formula  space group  functional  result
F1 Lu1 O1  P4/nmm, tetragonal  HSE06+D3  V/N 12 A^3/atom
Co2 O6 Sb1 Tl1  P312, trigonal  DFT-r2SCAN  V/N 15 A^3/atom
Br6 C16 Pd1 Rb4  Cm, monoclinic  r2SCAN+rVV10  ρ_calc 3.55 g/cm³; atomisation energy per atom 5.79 eV per atom
Sn2(BO3)I  P321  DFT-HSE06  calculated smallest valence-to-conduction band separation at the same k-point 3.15 eV